We ran RPBE on AsH3 on clean Pt(111) (coverage 0.94 per nm², reacted: split into As (on Pt) and 3 × H (on Pt), 3 As-H bonds opened) (remark: the same calculation in r2SCAN+rVV10 missed its lab check; other products may be lower) and found that its ΔE_ads, reactive, from the gas phase (exothermic < 0) is -2.97 eV.